Calculated properties

Crystal, Space group, Theory, Spectral width of the indefinite-permittivity range [eV], "Mean ε2 over 800–2500 nm (interband only, no Drude term)"
Au3In2Sn2, #12, DFT (r2SCAN), 0.00, 64